Simulation summary

Hf₀.₅Zr₀.₅O₂ in space group Pca2₁ (No. 29) ((001) film at 0% biaxial strain, one quasi-random Hf16Zr16O64 cell) was studied in PBEsol (remark: not checked against measurements), where its mean static permittivity (at fixed strain) equals 24.2, its static permittivity normal to the film (at fixed strain) equals 24.6, its mean optical permittivity equals 5.33, its static permittivity along the long axis a (at fixed strain) equals 21.3, its static permittivity along b (at fixed strain) equals 26.8 and its static permittivity along the polar axis c (at fixed strain) equals 24.6. Within HSE06 on r2SCAN geometries, a Zn atom (bonded to 4 O; 3.00 Å from the defect) at interstitial H (charge -1; as H on metal; nearest metals Zn at 1.8 Å, In at 1.9 Å, Zn at 2.0 Å, Zn at 3.0 Å and In at 3.1 Å) in non-crystalline In-Zn oxide of metal composition In:Zn = 1:1 (remark: such values missed their lab check; a learned potential made the glass; it may ionize in a larger cell; usually not the lowest form at this charge) is found to have a quadrupole coupling C_Q of ⁶⁷Zn of -18.8 MHz. F⁻ formation from CF₃CF=CHF by gas-phase DEA with CF₃CCHF as the neutral co-product (parent molecule: (Z)-1,2,3,3,3-pentafluoropropene) was studied in B2GP-PLYP-D3(BJ)//ωB97X-D3(BJ) (remark: not checked against measurements), where its thermochemical threshold energy at 0 K equals 1.80 eV. Within r2SCAN with HSE06 band edges, the Ti_Sc defect in ordered Sc₀.₁₂₅Al₀.₈₇₅N in Cm (an ordered alloy, in the growth that favours it most, with chemical potentials relative to the elements of -1.01 eV for Ti and -1.41 eV for Sc) (remark: the host itself is unstable; the chemical potentials are unsure; not checked against measurements) is found to have a formation energy with Fermi level at valence band top (charge +1) of -3.25 eV, a formation energy with Fermi level at valence band top (charge 0) of 0.90 eV, a formation energy with Fermi level at valence band top (charge -1) of 6.08 eV, a formation energy with Fermi level at valence band top (charge -2) of 12.03 eV and a formation energy with Fermi level in mid gap of -0.57 eV. one K atom on free-standing single-layer 1T-PtSe₂ with one Pt atom removed was studied in HSE06+rVV10 on r2SCAN+rVV10 geometries (remark: the same calculation in r2SCAN+rVV10 missed its lab check; the highest hop lies on one face, not in the crossing), where its energy relative to the free atom (at the transition state for passing through) equals -1.47 eV and its energy relative to an adatom on the pristine sheet (at the transition state for passing through) equals 0.47 eV. Within RPBE, the Cl_Si defect in ditantalum silicide in I4/mcm (remark: not checked against measurements) is found to have a formation energy relative to that of Cl's most stable site (extreme Ta-rich limit, where a native defect costs no energy) of 0.00 eV, a formation energy relative to that of Cl's most stable site (extreme Si-rich limit, where a native defect costs no energy) of 3.08 eV and a formation energy relative to that of Cl's most stable site (chemical potentials midway between their two extremes) of 0.22 eV. The In_Sn defect in rutile tin dioxide in P4₂/mnm (charge -1) was studied in HSE06, where its distance from In to O (the 2 nearest O) equals 2.12 Å, its stretching force constant between In and O (the 2 nearest O) equals 6.4 eV/Å², its distance from In to O (the 3rd to 6th nearest O) equals 2.14 Å and its stretching force constant between In and O (the 3rd to 6th nearest O) equals 5.8 eV/Å². Chlorotrimethylsilane adsorbed on a-HfO₂ with an OH site density of 6.7 sites/nm² (1.19 nm² cell) was studied in ωB97M-V//r2SCAN+rVV10 (remark: not checked against measurements; one patch of a glass that a learned potential made), where its molecular adsorption energy (negative if bound) equals -0.94 eV. A C atom (bonded to H and 2 C; one of 4 alike) of intact adsorbed MgCp2 on adsorbate-free Ir(111) (coverage 0.98 per nm²) was studied in PBEsol ΔSCF on r2SCAN+rVV10 geometries (remark: not checked against measurements; partly dissociated, with a bond stretched by over 18%), where its core-level C 1s binding-energy shift (relative to C bonded to H, 2 C and Mg in gaseous MgCp2, after adding the adsorbate-free surface's work function) equals -0.55 eV. Within ωB97M-V//ωB97X-D3(BJ), gaseous CH3CHSH is found to have a ground-state spin multiplicity of 2. Al_Zn substitutional defect at the 180° DW on (112̄0) in wz-ZnO (the armchair inversion boundary, charge +1, one defect per 116 Å² of wall, wall moving held flat) was studied in PBEsol on r2SCAN+rVV10 geometries (remark: not checked against measurements; uncorrected for its images' field, which can attract the wall), where its barrier for the wall to step through the defect (easier direction) equals 1.025 eV, its barrier for the wall to step through the defect (harder direction) equals 1.025 eV, its highest overall climb for the wall to pass the defect (easier direction) equals 1.034 eV and its highest overall climb for the wall to pass the defect (harder direction) equals 1.035 eV. Within ωB97M-V/SMD//B3LYP-D4, the first transition state in the aqueous cleavage of the Si-Ge bond of Si(OSiH3)3-GeH3 (a cluster model of SiGe under its native oxide) by water (3 further explicit waters, in pure water, associative path; at this point: Si-O forms) is found to have a Si-Ge Wiberg bond order (bond to the leaving group) of 0.89, an intrinsic atomic orbital charge on the central Si of 1.53 e, an intrinsic atomic orbital charge on the leaving Ge of 0.15 e and a Si-O Wiberg bond order (forming bond) of 0.23.